Within LDA, In4AlN2Sb3 (R3m) (remark: doubtful: it includes the strain energy of another functional's geometry) is found to have a formation energy per atom of 0.11 eV per atom.
the lithium cadmium indium sulfide LiCd$_{2}$InS$_{4}$ (I$\bar{4}$2m) was studied in PBEsol, where its formation energy per atom equals -0.80 eV per atom.
Within PBEsol, the indium gallium aluminum antimonide In$_{3}$GaAlSb$_{5}$ (R3m) is found to have a formation energy per atom of -0.08 eV per atom.
Within HSE06, the titanium molybdenum indium carbide TiMoInC (P6$_{3}$mc) is found to have a formation energy per atom of -0.49 eV per atom.
Within r²SCAN+D3(BJ), SiP (R3m) is found to have a formation energy per atom of -0.17 eV per atom. Measurements on SiP (Cmc21) find a formation enthalpy of -61.9 kJ/mol (298 K).
Within r²SCAN, the Mo-Al-Rh compound Mo$_{2}$AlRh (P4/mmm) is found to have a formation energy per atom of -0.27 eV per atom.
Within r²SCAN, YInN2 (I41/amd) is found to have a formation energy per atom of -0.98 eV per atom.
Within N12, Ca6MgCd3InGa (I4mm) is found to have a formation energy per atom of -0.26 eV per atom.